Computed values

When Fm-3m Rh(111) on Cmc21 BaMgF4(010) is calculated with r2SCAN+rVV10 (remark: this method failed a lab check: work of separation), the work of separation is 0.570 J/m².
When rhombohedral InF3(01-12) on a tetragonal AlGaAs2(100) [zincblende (110)] substrate is calculated with r2SCAN+rVV10, the work of separation is 1.31 J/m², the shortest distance across is 1.74 Å and the interface dipole is -0.322 eV.